First-principles data

We ran HSE06 ΔSCF on r²SCAN geometries on N on O's site next to a vacancy of O in hexagonal La2O3 (space group P-3m1) (charge -1, on the O site with 6 La at 2.73 Å and the O site with 4 La at 2.37 to 2.45 Å, atom: O with 6 La at 2.65 to 2.83 Å and 1 N at 3.25 Å, 3.3 Å from the defect) (remark: such values missed their lab check) and found that its O 1s core-level shift relative to the same site in the perfect crystal is -0.16 eV and its O 1s XPS chemical shift vs. the mean of all oxygen sites in the defect-free crystal is -0.43 eV.
When the gas-phase reaction ZrCpCl3 → ZrCpCl2 + Cl is calculated with ωB97M-V//PBE0-D3(BJ) (remark: not checked against measurements), the DH_298 (bond dissociation enthalpy) is 457.5 kJ mol⁻¹, the reaction free energy at 298 K and 1 bar is 410 kJ mol⁻¹, the reaction free energy at 500 K and 1 bar is 379 kJ mol⁻¹ and the reaction free energy at 700 K and 1 bar is 347 kJ mol⁻¹.